Simulation summary

diamond cubic silicon, defect pair of vanadium in an interstitial position and a substitutional Au dopant, charge +2, spin 1, about C2v symmetry, nucleus: Si with 4 Si at 2.34 to 2.42 Å and 1 V at 2.47 Å, 2.47 Å from the atom with the most spin, mean of 2 alike by HSE06 hybrid DFT (remark: rough, as it's sensitive to the k-mesh; the isotropic part lacks core polarization) → smallest-magnitude principal value of the ²⁹Si hyperfine tensor 23.7 MHz, intermediate-magnitude principal value of the ²⁹Si hyperfine tensor 24.0 MHz, silicon-29 hyperfine interaction along the principal axis of strongest coupling 26.3 MHz